Q: What does r²SCAN give for Si$_5$O(AsO$_4$)$_6$ (R$\bar{3}$, no. 148)?
A: The bulk elastic modulus is 76 GPa.